{"formula": "Ga2BN3", "sg": "Imm2", "case": "(100) surface, 8.8 Å film", "xc": "r2SCAN+rVV10", "ionization energy [eV]": 5.6}
{"formula": "WRh2", "sg": "I41/amd", "case": "(001) surface, 11.5 Å film", "xc": "SG4", "density of states within about 0.2 eV of the Fermi level [states/eV per atom]": 0.891}
{"formula": "ZnRuMnV (110)", "sg": "F-43m, no. 216", "case": "4.2 Å film", "xc": "DFT-r2SCAN", "remark": "doubtful", "surface energy [J/m2]": 1.8}
{"formula": "β-RuP4", "sg": "P-1", "xc": "B3LYP", "calculated band gap [eV]": 2.4, "measured": "band gap 0.64 eV (h, triclinic, powder, 400 to 550 K, thermal gap, twice the resistivity activation energy, resistivity vs temperature)"}
{"formula": "HfNiAs2 (001)", "sg": "Pnma, no. 62", "case": "19.4 Å film", "xc": "optB88-vdW", "work function [eV]": 4.8}
{"formula": "CuPdYLa (110)", "sg": "F-43m, no. 216", "case": "5.0 Å film", "xc": "DFT-HSE06", "remark": "doubtful: it includes the strain energy of another functional's geometry", "surface energy [J/m2]": 0.8}
{"formula": "CuNi3 (100)", "sg": "Imm2, no. 44", "case": "7.4 Å film", "xc": "DFT-PBEsol", "mean distance to the nearest neighbour [Å]": 2.370, "distance between the film's outermost nuclei [Å]": 6.105, "shortest distance between two atoms [Å]": 2.326}
{"formula": "Ti5O2", "sg": "C2/c", "case": "(001) surface, 8.0 Å film", "xc": "DFT-r2SCAN", "calculated band gap [eV]": 0.0}
{"formula": "Sc3Cu4Si4", "sg": "C2/m", "case": "neutral Cu vacancy, 33-atom cell, from the pure elements", "xc": "DFT-r2SCAN", "formation energy [eV]": 1.4}
{"formula": "NbLuSr2O6", "sg": "P21/c, no. 14", "case": "neutral V_Lu, 40-atom cell", "xc": "DFT-r2SCAN", "mean outward shift of the defect site's first shell of neighbours [Å]": 0.042, "largest shift of a host atom [Å]": 0.557}
{"formula": "CrIrGa2", "sg": "Fm-3m", "case": "(110) surface, 6.4 Å film", "xc": "DFT-HSE06", "net magnetic moment [μB/atom]": 1.0}
{"formula": "GaIn4P4As (100)", "sg": "I-4m2, no. 119", "case": "4.1 Å film", "xc": "HISS+SOC", "calculated smallest direct gap [eV]": 2.255}